Computed values

- the reaction Ru(cymene)(chd)* → Ru(cyclo[CH2CHCHCHCHCH])(cymene)* + H* on Ru(0001) precovered with 5.0 O per nm², 1.59 nm² cell, chd: 1,3-cyclohexadiene, cymene: p-cymene: harmonic transition-state theory on RPBE//rev-vdW-DF2 (remark: any barrier to entering the layer is left out; may be too fast, as any rise to the separated fragments isn't counted) log10 of the reaction probability per collision from the gas (300 °C, if the layer doesn't block it) -19.1
- the reaction MoO2Br2* → MoO2Br* + Br* on Mo(110) precovered with 23.2 B per nm², 1.12 nm² cell: harmonic transition-state theory on rev-vdW-DF2 (remark: this method missed its lab check on clean surfaces' barriers; the saddle has no imaginary mode on a rigid slab; may be too fast, as any rise to the separated fragments isn't counted) log10 of the reaction probability per collision from the gas (300 °C) 0.0